Compound; System; Theory; Remark; Result
In-Zn-O in the amorphous phase (In:Zn at. ratio 1:3); "O atom (of a hydroxyl; neighbours Zn at 1.93 Å (which has 4 O), Zn at 2.06 Å (3 O), In at 2.34 Å (6 O); H at 0.983 Å; 0.98 Å from the defect) at interstitial H (charge -1; as a hydroxyl; nearest metals Zn at 2.2 Å, Zn at 2.4 Å, Zn at 2.4 Å, In at 2.6 Å and Zn at 2.7 Å)"; HSE06 on r²SCAN geometries; "such values missed their lab check; a learned potential made the glass; it may ionize in a larger cell; metals trap two of the electrons, and in HSE06 such forms are almost never as stable as charge +1; includes a lasting rearrangement of the glass"; "oxygen-17 quadrupolar coupling C_Q -5.58 MHz; quadrupole asymmetry parameter η 0.28"
am-InGaZnO₄; "O atom (bonded to 1 In, 1 Ga and 1 Zn; 1.70 Å from the defect) at interstitial H (charge +1; as a hydroxyl; nearest metals Ga at 2.4 Å, Ga at 2.5 Å, In at 2.5 Å, In at 2.6 Å and Zn at 3.3 Å)"; HSE06 on r²SCAN geometries; "such values missed their lab check; a learned potential made the glass; the sign means little, as η is near 1"; oxygen-17 quadrupolar coupling C_Q -4.21 MHz
amorphous In-Ga-Zn oxide (In:Ga:Zn = 4:2:3); "O atom (bonded to 1 In, 1 Ga and 1 Zn; 2.78 Å from the defect) at an O vacancy (charge +2; the missing O was bonded to 2 In and 2 Ga; nearest metals Ga at 2.3 Å, In at 2.3 Å, Ga at 2.6 Å, In at 2.6 Å and In at 3.4 Å)"; LAK on r²SCAN geometries; "such values missed their lab check; a learned potential made the glass"; oxygen-17 quadrupolar coupling C_Q 2.45 MHz
In-Ga-O in the amorphous phase (In:Ga at. ratio 1:1); O atom (bonded to 2 In and 1 Ga at 1.82 to 2.21 Å), defect-free quenched configuration #4; r²SCAN with semicore states; "such values missed their lab check; a learned potential made the glass"; oxygen-17 quadrupolar coupling C_Q 3.92 MHz
amorphous InGaZnO_x (In/Ga/Zn molar ratio 2/2/1); O atom (bonded to 2 In and 1 Zn at 1.89 to 2.05 Å), defect-free quenched configuration #2; LAK on r²SCAN geometries; "such values missed their lab check; a learned potential made the glass"; oxygen-17 quadrupolar coupling C_Q 4.43 MHz
amorphous InGaZnO_x (In/Ga/Zn molar ratio 2/1/2); "O atom (bonded to 1 In and 3 Zn; 3.98 Å from the defect) at interstitial H (charge -1; as H on metal; nearest metals Zn at 1.6 Å, In at 2.1 Å, Zn at 2.5 Å, Ga at 2.5 Å and Zn at 3.2 Å)"; HSE06 on r²SCAN geometries; "such values missed their lab check; a learned potential made the glass; usually not the lowest form at this charge; includes a lasting rearrangement of the glass"; oxygen-17 quadrupolar coupling C_Q 2.03 MHz
amorphous InGaZnO_x (In/Ga/Zn molar ratio 1/1/2); O atom (bonded to 1 Ga and 2 Zn at 1.82 to 1.95 Å), defect-free quenched configuration #4; LAK on r²SCAN geometries; "such values missed their lab check; a learned potential made the glass"; oxygen-17 quadrupolar coupling C_Q 4.04 MHz
amorphous InGaZnO_x (In/Ga/Zn molar ratio 3/1/1); "O atom (bonded to 1 In and 2 Zn; 3.03 Å from the defect) at interstitial H (charge -1; as a hydroxyl; nearest metals In at 2.6 Å, In at 2.6 Å, In at 3.2 Å, Ga at 3.3 Å and Zn at 3.7 Å)"; LAK on r²SCAN geometries; "such values missed their lab check; a learned potential made the glass; metals trap two of the electrons, and in HSE06 such forms are almost never as stable as charge +1"; oxygen-17 quadrupolar coupling C_Q 4.38 MHz
Ga-Zn-O in the amorphous phase (Ga:Zn at. ratio 1:1); "O atom (bonded to 1 Ga and 2 Zn; 2.49 Å from the defect) at an O vacancy holding one H (charge -1; as H on metal; the missing O was bonded to 2 Ga and 1 Zn; nearest metals Ga at 1.9 Å, Zn at 1.9 Å, Ga at 2.4 Å, Zn at 3.2 Å and Ga at 3.3 Å)"; DFT (r2SCAN); "such values missed their lab check; a learned potential made the glass; metals trap two of the electrons, and in HSE06 such forms are almost never as stable as charge +1"; "oxygen-17 quadrupolar coupling C_Q -4.01 MHz; quadrupole asymmetry parameter η 0.52"
amorphous InGaZnO_x (In/Ga/Zn molar ratio 3/2/1); "O atom (bonded to 3 In and 1 Ga; 2.96 Å from the defect) at an O vacancy (charge +2; the missing O was bonded to 3 In and 1 Ga; nearest metals In at 2.1 Å, In at 2.5 Å, In at 2.5 Å, Ga at 2.8 Å and Ga at 3.7 Å)"; HSE06 on r²SCAN geometries; "such values missed their lab check; a learned potential made the glass"; oxygen-17 quadrupolar coupling C_Q 2.75 MHz
amorphous InGaZnO_x (In/Ga/Zn molar ratio 5/1/3); "O atom (of a hydroxyl; neighbours Zn at 2.01 Å (which has 4 O), In at 2.17 Å (5 O), In at 2.30 Å (6 O); H at 1.002 Å; 1.0 Å from the defect) at interstitial H (charge +1; as a hydroxyl; nearest metals Zn at 2.2 Å, Ga at 2.5 Å, In at 2.7 Å, In at 2.7 Å and In at 2.7 Å)"; LAK on r²SCAN geometries; "such values missed their lab check; a learned potential made the glass; the structure isn't a minimum in HSE06"; "oxygen-17 quadrupolar coupling C_Q -4.25 MHz; quadrupole asymmetry parameter η 0.67"
amorphous In-Ga oxide (In:Ga = 1:2); "O atom (bonded to 3 In and 1 Ga; to 2 In and 1 Ga without the defect; 2.81 Å from the defect) at an O vacancy holding one H (charge +1; as H on metal; the missing O was bonded to 4 In; nearest metals In at 2.1 Å, In at 2.2 Å, In at 2.3 Å, Ga at 3.3 Å and In at 3.6 Å)"; LAK on r²SCAN geometries; "such values missed their lab check; a learned potential made the glass"; oxygen-17 quadrupolar coupling C_Q 5.04 MHz
Ga-Zn-O in the amorphous phase (Ga:Zn at. ratio 1:5); "O atom (bonded to 4 Zn; to 3 Zn without the defect; 2.48 Å from the defect) at interstitial H (charge +1; as a hydroxyl; nearest metals Zn at 2.4 Å, Zn at 2.6 Å, Zn at 2.6 Å, Zn at 2.6 Å and Zn at 2.7 Å)"; HSE06 on r²SCAN geometries; "such values missed their lab check; a learned potential made the glass"; oxygen-17 quadrupolar coupling C_Q -3.14 MHz
In-Zn-O in the amorphous phase (In:Zn at. ratio 1:1); "O atom (bonded to 3 In; to 4 In without the defect; 3.47 Å from the defect) at an O vacancy (charge 0; the missing O was bonded to 3 In and 1 Zn; nearest metals In at 2.0 Å, In at 2.4 Å, Zn at 2.6 Å, In at 2.8 Å and Zn at 3.4 Å)"; LAK on r²SCAN geometries; "such values missed their lab check; a learned potential made the glass"; oxygen-17 quadrupolar coupling C_Q 4.59 MHz
amorphous InGaZnO_x (In/Ga/Zn molar ratio 3/1/2); "O atom (bonded to 2 In and 2 Zn; 3.26 Å from the defect) at an O vacancy holding one H (charge -1; as H on metal; the missing O was bonded to 2 In and 1 Ga; nearest metals In at 2.0 Å, In at 2.3 Å, Ga at 2.4 Å, Ga at 3.0 Å and Zn at 3.5 Å)"; LAK on r²SCAN geometries; "such values missed their lab check; a learned potential made the glass; metals trap two of the electrons, and in HSE06 such forms are almost never as stable as charge +1"; oxygen-17 quadrupolar coupling C_Q -3.04 MHz
am-In₂O₃; O atom (bonded to 4 In at 2.11 to 2.21 Å) (the higher in coupling of 2 such), defect-free quenched configuration #2; DFT (r2SCAN); "such values missed their lab check; a learned potential made the glass"; "oxygen-17 quadrupolar coupling C_Q 2.01 MHz; quadrupole asymmetry parameter η 0.74"
amorphous InGaZnO_x (In/Ga/Zn molar ratio 1/1/4); "O atom (bonded to 3 In; to 3 In and 1 Zn without the defect; 3.19 Å from the defect) at interstitial H (charge -1; as H on metal; nearest metals In at 1.8 Å, Ga at 2.4 Å, Zn at 2.6 Å, Zn at 2.7 Å and Ga at 3.3 Å)"; LAK on r²SCAN geometries; "such values missed their lab check; a learned potential made the glass; usually not the lowest form at this charge"; oxygen-17 quadrupolar coupling C_Q -2.02 MHz
amorphous InGaZnO_x (In/Ga/Zn molar ratio 10/1/1); "O atom (bonded to 3 In; 3.88 Å from the defect) at interstitial H (charge +1; as a hydroxyl; nearest metals In at 2.5 Å, In at 2.6 Å, In at 2.6 Å, In at 2.9 Å and In at 3.1 Å)"; LAK on r²SCAN geometries; "such values missed their lab check; a learned potential made the glass"; oxygen-17 quadrupolar coupling C_Q -4.17 MHz
amorphous InGaZnO_x (In/Ga/Zn molar ratio 1/2/1); "O atom (bonded to 1 In, 2 Ga and 1 Zn; 3.57 Å from the defect) at an O vacancy (charge +2; the missing O was bonded to 3 Ga; nearest metals Ga at 2.0 Å, Ga at 2.1 Å, Ga at 2.2 Å, Zn at 2.7 Å and Zn at 3.1 Å)"; LAK on r²SCAN geometries; "such values missed their lab check; a learned potential made the glass; the sign means little, as η is near 1"; oxygen-17 quadrupolar coupling C_Q -1.64 MHz
amorphous In-Zn oxide (In:Zn = 5:1); O atom (bonded to 4 In at 2.07 to 2.28 Å), defect-free, quenched sample 2; DFT (r2SCAN); "such values missed their lab check; a learned potential made the glass"; "oxygen-17 quadrupolar coupling C_Q 3.86 MHz; quadrupole asymmetry parameter η 0.48"
In-Ga-O in the amorphous phase (In:Ga at. ratio 1:5); "O atom (bonded to 3 Ga; 2.69 Å from the defect) at an O vacancy (charge 0; the missing O was bonded to 3 Ga; nearest metals Ga at 1.5 Å, Ga at 1.8 Å, Ga at 2.1 Å, Ga at 3.2 Å and Ga at 3.5 Å)"; LAK on r²SCAN geometries; "such values missed their lab check; a learned potential made the glass"; oxygen-17 quadrupolar coupling C_Q 4.66 MHz
amorphous In-Ga-Zn oxide (In:Ga:Zn = 1:3:6); "O atom (bonded to 2 In, 1 Ga and 1 Zn; 3.34 Å from the defect) at an O vacancy holding two H (charge +2; as one H on metal and a hydroxyl; the missing O was bonded to 1 In, 1 Ga and 1 Zn; nearest metals Ga at 2.1 Å, Zn at 2.5 Å, In at 2.7 Å, Zn at 3.3 Å and Ga at 3.5 Å)"; HSE06 on r²SCAN geometries; "such values missed their lab check; a learned potential made the glass"; oxygen-17 quadrupolar coupling C_Q 4.70 MHz
amorphous InGaZnO_x (In/Ga/Zn molar ratio 1/3/2); "O atom (bonded to 2 Ga and 2 Zn; 2.84 Å from the defect) at interstitial H (charge +1; as a hydroxyl; nearest metals Zn at 2.4 Å, In at 2.5 Å, In at 2.8 Å, Ga at 2.9 Å and Zn at 2.9 Å)"; LAK on r²SCAN geometries; "such values missed their lab check; a learned potential made the glass; the sign means little, as η is near 1"; oxygen-17 quadrupolar coupling C_Q 2.29 MHz